With r²SCAN on HSE06 geometries, we obtain for N replacing O next to a missing Zn atom in zincite (ZnO) (charge -2, spin 1/2, about Cs symmetry, nucleus: Zn with 1 N at 1.90 Å and 3 O at 1.98 to 2.03 Å, 1.9 Å from the atom with the most spin, mean of 2 alike) (remark: the isotropic part lacks core polarization) an a_iso(⁶⁷Zn) of -34.1 MHz and a b(⁶⁷Zn) (hyperfine convention A∥ = a + 2b) of -2.70 MHz.